{"formula": "SrLaIr2Ge4", "sg": "Amm2", "case": "(010) surface, 6.6 Å film", "xc": "PET-OMAD-S (machine-learned potential)", "E_surf [J/m²]": 1.03}
{"formula": "Mo3Co3Al2 (10-10)", "sg": "R32", "case": "6.0 Å thin film", "xc": "optB88-vdW", "remark": "doubtful: it includes the strain energy of another functional's geometry", "E_surf [J/m²]": 2.41}